Computed values

crystal, space group, case, functional, remark, result
Li7 Sn2(110) slab, "Cmmm, #65", 11.9 Å thick film, r2SCAN, doubtful, DOS near EF (about ±0.2 eV) 0.323 states/eV per atom
MoCo2B4, Immm, -, r2SCAN, -, DOS near EF (about ±0.2 eV) 0.262 states/eV per atom
Ag, Fm-3m, "(110) surface, 4.2 Å film", revPBE, doubtful, DOS near EF (about ±0.2 eV) 0.309 states/eV per atom
Co1 Cu1 Pt1(11-20) slab, "P3m1, #156", 6.6 Å thick film, PBEsol, -, DOS near EF (about ±0.2 eV) 1.054 states/eV per atom; DOS spin polarization near EF -56.21 %; highest spin moment of any atom 1.972 Bohr magnetons
Ge1 Pd1 Pt1 Si1(010) slab, "P21/m, #11", 5.4 Å thick film, r2SCAN, -, DOS near EF (about ±0.2 eV) 0.439 states/eV per atom
CSi3, P3m1, -, PBEsol, -, DOS near EF (about ±0.2 eV) 0.250 states/eV per atom; mean magnitude of the group velocity on the Fermi surface 5.731 10⁵ m/s
PdPtSbI, P3m1, -, r2SCAN+SOC, -, DOS near EF (about ±0.2 eV) 0.393 states/eV per atom; mean magnitude of the group velocity on the Fermi surface 5.186 10⁵ m/s
Ag3 Ge1(11-20) slab, "P-6m2, #187", 7.2 Å thick film, PBE, doubtful, DOS near EF (about ±0.2 eV) 0.346 states/eV per atom
CsCl-type nickel monoaluminide(110) slab, -, 4.1 Å thick film, PBEsol, -, DOS near EF (about ±0.2 eV) 0.739 states/eV per atom
FeSi-type manganese silicide(001) slab, -, 4.5 Å thick film, PBEsol, -, DOS near EF (about ±0.2 eV) 0.647 states/eV per atom; DOS spin polarization near EF -21.20 %; highest spin moment of any atom 2.885 Bohr magnetons
CoNi2Si6, Immm, "(100) surface, 7.6 Å film", PBEsol, doubtful, DOS near EF (about ±0.2 eV) 0.236 states/eV per atom
ordered Ga0.5Al0.5, "R-3m, #166", -, rSCAN, -, DOS near EF (about ±0.2 eV) 0.391 states/eV per atom; mean magnitude of the group velocity on the Fermi surface 14.68 10⁵ m/s
MoSi2-type Au2Al, I4/mmm, "(001) surface, 4.4 Å film", PBEsol, doubtful, DOS near EF (about ±0.2 eV) 0.369 states/eV per atom
Al6 Nb1 Ti1(010) slab, "C2/m, #12", 3.8 Å thick film, PBE, -, DOS near EF (about ±0.2 eV) 0.928 states/eV per atom
C1 Si5, -, "(11-20) thin film, roughly 7 Å in thickness, corresponding to a {110} face of the cubic parent", revPBE, -, DOS near EF (about ±0.2 eV) 0.188 states/eV per atom
Fe1 Mn1 Te2, "P-3m1, #164", -, PBEsol, -, DOS near EF (about ±0.2 eV) 0.581 states/eV per atom; mean magnitude of the group velocity on the Fermi surface 3.302 10⁵ m/s; highest spin moment of any atom 3.415 Bohr magnetons